Compound & Symmetry & Case & Functional & Remark & Result & expt. \\
\hline
orthorhombic lanthanum manganese oxide & Pnma & - & PBEsol & - & electronic density of states near the Fermi level (within about 0.4 eV) 0.234 states/eV per atom; spin polarization near the Fermi level -3.89 %; highest spin moment of any atom 3.447 μ_B & ordered moment = 3.7 μB (orthorhombic, for Mn, 4.2 K) \\
monoclinic nickel thiogallate & C2/m & - & LDA (VWN) & - & electronic density of states near the Fermi level (within about 0.4 eV) 0.328 states/eV per atom; highest spin moment of any atom 0.872 μ_B & - \\
Pt5Ga3 & Pbam & - & HSE03 & - & electronic density of states near the Fermi level (within about 0.4 eV) 0.246 states/eV per atom & - \\
tetragonal Cu2 O4 Y1 & I4$_1$/a & (001) plane strained biaxially by +3% & vdW-DF2 & - & electronic density of states near the Fermi level (within about 0.4 eV) 0.375 states/eV per atom; spin polarization near the Fermi level 26.51 %; highest spin moment of any atom 0.258 μ_B & - \\
hexagonal As2 Mg6 Mn1 & P$\bar{6}$2c & - & PBEsol & not the ground state & electronic density of states near the Fermi level (within about 0.4 eV) 0.603 states/eV per atom; spin polarization near the Fermi level -66.74 %; highest spin moment of any atom 3.508 μ_B; total energy minus that of the P$\bar{6}$2m configuration in which 50% of pairs are unlike 45.40 meV per atom & - \\
tetragonal Au3 Mo1 Pd4 & I4/mmm & - & r2SCAN & - & electronic density of states near the Fermi level (within about 0.4 eV) 0.776 states/eV per atom & - \\
TaMo4Se10 & P1 & - & LDA & - & electronic density of states near the Fermi level (within about 0.4 eV) 0.355 states/eV per atom & - \\
monoclinic Co2 Pd2 Pt3 & C2/m & non-spin-polarized & optB88-vdW & - & electronic density of states near the Fermi level (within about 0.4 eV) 1.946 states/eV per atom & - \\
monoclinic Re3 S6 Se4 W2 & Cm & - & r2SCAN+D3(BJ) & - & electronic density of states near the Fermi level (within about 0.4 eV) 0.327 states/eV per atom & - \\
hexagonal Al1 C2 Cr2 Mo1 & P6$_3$/mmc & - & PBEsol & - & electronic density of states near the Fermi level (within about 0.4 eV) 0.773 states/eV per atom; spin polarization near the Fermi level -0.15 %; polycrystalline shear modulus in the Voigt-Reuss-Hill approximation 119.7 GPa; modulus of elasticity (Hill average) 299.9 GPa; stiffness matrix element C11 369.2 GPa; stiffness matrix element C12 98.69 GPa & - \\
monoclinic Ba3 Ge3 Pb2 Sb1 Sr3 & C2 & (010) plane strained biaxially by -1% & HSE06 & - & electronic density of states near the Fermi level (within about 0.4 eV) 0.420 states/eV per atom & - \\
monoclinic Ni1 P3 Si2 & Cm & ordered variant in Imm2 & BEEF-vdW & - & electronic density of states near the Fermi level (within about 0.4 eV) 0.290 states/eV per atom & - \\